Compound	Method	Remark	Thermochemical threshold energy at 0 K [eV]
gas-phase dissociative ionization e⁻ + InMe(NH3) → In(NH3) + CH3⁺ + 2 e⁻	ωB97M-V//ωB97X-D3(BJ)	not checked against measurements	12.03
gas-phase ion-pair formation e⁻ + Mo(EtCp)(CO)2 → Mo(CO)2⁺ + EtCp⁻ + e⁻	B2GP-PLYP-D3(BJ)//ωB97X-D3(BJ)	not checked against measurements	10.05
the gas-phase dissociative electron attachment e⁻ + Se(vinyl) → Se⁻ + C2H3	ωB97M-V//ωB97X-D3(BJ)	not checked against measurements	1.21
gas-phase dipolar dissociation e⁻ + Ir(CO) → CO⁺ + Ir⁻ + e⁻	PBE0-D3(BJ)//ωB97X-D3(BJ)	not checked against measurements	15.39
gas-phase dissociative electron attachment e⁻ + Nb(OEt)5 → Nb(OEt)4 + OEt⁻	ωB97M-V//ωB97X-D3(BJ)	not checked against measurements	2.22
formation of the GaFCl⁺/H⁻ ion pair in electron collisions with free GaHFCl molecules	CCSD(T)//ωB97X-D3(BJ)	not checked against measurements	11.28
gas-phase ion-pair formation e⁻ + SiMe3(OtBu) → SiMe3⁺ + OtBu⁻ + e⁻	PBE0-D3(BJ)//ωB97X-D3(BJ)	not checked against measurements	9.35
dissociative ionization of gaseous Rh(NH2)2 to Rh(NH2)⁺ + NH2 + 2e⁻ by electron impact	ωB97M-V//ωB97X-D3(BJ)	not checked against measurements	10.28